r2SCAN predicts that TiVB2 (Amm2) has a shear modulus of 215 GPa and an elastic modulus of 500 GPa. r2SCAN+rVV10 gives the (011) surface of Rb1 S4 Se1 (No. 2) a surface formation energy of 0.22 J/m². r2SCAN predicts that AgMgGaTe3 (C2221) has a shear modulus of 16 GPa and an elastic modulus of 42 GPa. r2SCAN+rVV10 gives hexagonal close-packed rhenium a net magnetic moment μ of 0.00 Bohr magnetons per atom.